crystal  space group  case  theory  remark  dilatation ΔV/V [%]
tetragonal Ag2PdPbO4  I-4m2  4.5 GPa  PBEsol  -  -4.223
trigonal Lu2Bi2AsCl  P3m1  4 GPa  r2SCAN+D3(BJ)  -  -8.662
trigonal PdPtTe2  P-3m1  1 GPa  PBEsol  -  -0.848
trigonal IrCo2  P-3m1  20 GPa  PBEsol  not the ground state  -6.269
hexagonal Hf3C2  P6_3/mmc  3 GPa  r2SCAN  -  -1.918
tetragonal In5Bi3  I4/mcm  2 GPa  r2SCAN  -  -4.074
tetragonal TaNbO5  I4mm  2 GPa  PBE  -  -1.420
trigonal GaB2N2P  P3m1  8 GPa  PBEsol  -  -3.517
rhombohedral Hf4WSi5  R-3m  3 GPa  PBEsol  -  -2.037
rhombohedral Mo2RhNiAl4  R-3m  4 GPa  PBE  -  -2.284
hexagonal SrPbP  P-6m2  2 GPa  PBE  -  -4.999
GeSn4S2Te3  I4mm  at 1 GPa  r2SCAN  -  -2.632
TlGeN2  P63/mmc  at 6 GPa  PBEsol  -  -8.182
tetragonal MgSnO2  P4mm  6 GPa  PBE+D3(BJ)  -  -15.36
B11 TiAg  P4/nmm  at 3 GPa  PBEsol  -  -2.307
Mg4Zn3O7  R3m  at 4 GPa  PBE  -  -2.381
tetragonal TaSbO5  I4mm  5 GPa  PBE  -  -4.092
tetragonal MoRuN  I-4m2  12 GPa  r2SCAN  -  -3.919
LiHNb2O6  R3  at 3 GPa  PBEsol  -  -1.825
rhombohedral Ga7CCl12  R-3  2 GPa  PBE  -  -5.777
trigonal RuNbN2  P3m1  6 GPa  PBE  -  -2.555
Cd2Ga2O5  P-3m1  at 4 GPa  rev-vdW-DF2  -  -4.192
Ti2VCu3  P3m1  at 6 GPa  LDA  -  -3.524
PbHgSSe  R3m  at 2 GPa  rev-vdW-DF2  -  -4.894